SCAN gives Na3TaSe4 (I-42m) a theoretical Eg of 2.58 eV.
DD-r²SCANH gives KMg4Sb3 (R-3m) (+1% biaxial strain in the (0001) plane) a theoretical Eg of 1.51 eV.
rMS-RPBEl predicts that ZrCu2Ge (Fm-3m) has a volume of 15.1 Å^3/atom.
PET-OMAD-S (machine-learned potential) predicts that YZnCuSi2 (I-4m2) has a formation energy per atom of -0.54 eV atom⁻¹.
MACE-MPA-0 (machine-learned potential) gives ordered Zn2AsI0.5Br0.5 (I-4) ((100) biaxial strain, ε = -1.6%) a strain energy Es of 1.700 meV atom⁻¹ and a mean in-plane normal stress in the tension-positive convention of -0.625 GPa.
SevenNet-l3i5 (machine-learned potential) predicts that SrCaOTe (P63mc) (remark: without LO-TO splitting) has a highest Γ-point phonon frequency of 547 cm⁻¹.
r2SCAN gives TiSnO4 (I4_1md) (remark: without LO-TO splitting) a highest Γ-point phonon frequency of 780 cm⁻¹.
r2SCAN predicts that In2NAs (P-4m2) (-2.4% biaxial strain in the (001) plane) has an average DOS within approximately ±0.2 eV of the Fermi level of 0.203 states/eV per atom, a Fermi velocity averaged over the Fermi surface of 3.179 10⁵ m/s, a strain energy Es of 8.043 meV atom⁻¹ and a mean in-plane normal stress in the tension-positive convention of -2.418 GPa.